| Compound | Symmetry | System | Theory | Remark | Formation energy per atom [eV per atom] |
|---|---|---|---|---|---|
| SbAsP2 | P1 | freestanding sheet, 1-layer | PET-OMat-S (machine-learned potential) | doubtful: it includes the strain energy of another functional's geometry | 0.13 |